Task: estimate the r²SCAN+rVV10 with HSE06 band edges result for a film of P4_2/mnm Ti2N(111) on F-43m GaP(110) (remark: this method failed a lab check: a barrier's change between two metals on one substrate).
Answer: n-type barrier height 1.01 eV and p-type barrier height 1.20 eV

Q: What does r²SCAN+rVV10 give for I4/mmm In(101) on P4/mmm MnPt(001)?
A: The separation work is 3.05 J m⁻², the shortest interfacial contact distance is 2.71 Å and the contact potential difference is -1.13 eV.

Task: estimate the r²SCAN+rVV10 result for I4/mmm In(101) grown on P4/mmm MnPd(001), lattice match 2.
Answer: separation work 2.66 J m⁻², shortest interfacial contact distance 2.69 Å and contact potential difference -0.597 eV

Task: estimate the HSE06+SOC result for the In0.3125Al0.25Ga0.4375As/ZnTe interface grown on InAs0.25P0.75(110).
Answer: VBM of the first layer relative to the second layer -0.0736 eV, calculated band gap E_g of the first layer 0.795 eV and calculated band gap E_g of the second layer 2.01 eV